La3Ga2Sn3 (space group Cmcm) by r2SCAN => closest Ga–Sn contact distance 2.89 Å, first-neighbor distance r(Sn–Sn) 2.94 Å, closest La–Ga contact distance 3.10 Å, closest La–Sn contact distance 3.26 Å
MgSeO3 (space group Pnma) by r2SCAN => hole effective mass along the c axis 1.1 m₀, hole eff. mass (b direction) 1.3 m₀, m*h,a 6.6 m₀
CaLaON (space group Pmma) by r2SCAN => E_form -2.25 eV per atom
Tl4Pr3DyS8 (space group R-3m) by r²SCAN+rVV10 => average QTAIM charge of Tl 0.61 e, average QTAIM charge of Pr 1.95 e, average QTAIM charge of Dy 1.96 e, average QTAIM charge of S -1.28 e
Ce2MnN3 (space group Immm) by r2SCAN => G 105 GPa, tensile modulus 258 GPa, ν 0.23, crystallographic density Dx 7.60 g/cm^3, bulk modulus 156 GPa, A^U 0.23
Ni5AlP2 (space group Immm) by r2SCAN => lightness (L*) 78, a* 1, CIELAB b* 10, C*ab 10
Y4CuS2 (space group Cmcm) by r2SCAN => bare intraband plasma frequency ħω_p 2.12 eV, lowest bare plasma energy over all polarisations 1.60 eV, first (lowest) plasmon energy 12.96 eV, plasmonic quality factor −ε1/ε2 at 633 nm 0.02, solar absorptance at zero transmittance 52 %, daylight transmission at 10 nm thickness 47 %
ZnGa2Te2Se2 (space group P1) by r²SCAN+rVV10 => hole effective mass along a direction 18° from [01−1] 0.20 m₀, m* of holes at 2° from the a-axis 0.89 m₀, effective mass of holes at 18° to the ac-plane normal 6.3 m₀